Simulation summary

[r2SCAN] Zn4Se3S (R3m): formation energy = -0.87 eV atom⁻¹
[r2SCAN] NiZn₄ (Im-3m), (110) face, spin-restricted: surface formation energy = 1.17 J/m²
[r2SCAN] K₄₀Cu₇PO₁₆Se₈ (Fmm2): magnetization M = 0.00 μB per atom
[r2SCAN+rVV10] η-TiNi₃ (P6₃/mmc): magnetization M = 0.00 μB per atom
[r2SCAN] MgV₂O₆ (P-3): shear modulus = 72 GPa, modulus of elasticity = 182 GPa
[r2SCAN+U] Co5MnAu6O12 (C2/m): formation energy = -0.93 eV atom⁻¹
[r2SCAN+rVV10] LiAgAl₂Se₄ (I-4), (101) face, against: water (remark: from the mean of two faces 0.5 eV apart; about 0.4 eV less on a face of like energy): ionisation potential from a semi-local functional = 6.15 eV, electron affinity (semilocal DFT) = 3.53 eV
[r2SCAN+U+rVV10] Ni₂V₄MoO₁₅ (C2/m): shear modulus = 50 GPa, modulus of elasticity = 127 GPa
[r2SCAN] vaterite LuBO3 (C2/c): crystal density = 7.44 g/cm3, E_hull (compound itself excluded from the hull) = -42 meV/atom, E_coh per atom = 7.14 eV atom⁻¹ [experiment: LuBO3 (phase not stated): density 6.9 g/cm³]
[r2SCAN+rVV10] CaYGaGeO₆ (P2₁), (001) face: surface formation energy = 1.61 J/m²
[r2SCAN+rVV10] pyrite-type PdAs₂: crystal density = 7.86 g/cm3, E_hull (compound itself excluded from the hull) = -111 meV/atom, E_coh per atom = 3.88 eV atom⁻¹, Fermi-level density of states = 0.14 per eV per atom [experiment: density 7.935 g/cm³ (pyrite, 298 K)]
[r2SCAN+rVV10] Ac₃MgIr (Cmcm): K_0 = 31 GPa
[r2SCAN+rVV10] GeTeSe (P-4): shear modulus = 13 GPa, modulus of elasticity = 33 GPa
[r2SCAN] La₅Sn₃C (P6₃/mcm): formation energy = -0.75 eV atom⁻¹
[HSE06] RbGaSe₃ (P2₁/c): calculated band gap = 2.55 eV
[PBEsol] ZrGeSb (P4/nmm): K_0 = 110 GPa
[HSE06+MBD] AsF₅ (P6₃/mmc), scheme: MBD, parts: molecules: HSE06+MBD lattice energy = 28.7 kJ/mol
[r2SCAN] NaCoGa6 (P4/mmm), (113) surface, no spin: surface formation energy = 0.88 J/m²
[r2SCAN+rVV10, with faces that a learned potential relaxed and DFT didn't] La₃BiN (P6₃/mmc): formation energy of a 5 nm nanoparticle from MLIP-relaxed slabs (no DFT relaxation) = -1.011 eV atom⁻¹
[r2SCAN] sainfeldite (Ca₅(HAsO₄)₂(AsO₄)₂·4H₂O): formation energy = -1.88 eV atom⁻¹
[r2SCAN+rVV10] PdS₂O₇ (Cmcm): formation energy = -1.12 eV atom⁻¹
[HSE06] Al2TiO5 (Amm2): calculated band gap = 4.99 eV
[r2SCAN] Ti3Nb7B20 (Pmmm): V/N = 9.0 Å3/atom
[r2SCAN] CaRu₂Ge₂ (I4/mmm): K_0 = 113 GPa